Crystal	Case	Method	Remark	Out-of-plane electric field in the film (negative if it opposes the polarization) [MV/cm]
(001)-oriented tetragonal PbTiO3 film (P4mm) sandwiched between shorted oxygen-terminated IrO2(110) electrodes	11 cation planes thick, ending in PbO, rutile IrO2 strained to fit the film, single domain	LDA on r2SCAN+rVV10 geometries	not checked against measurements; an electrode reconstructed; an interface reacted	-1.6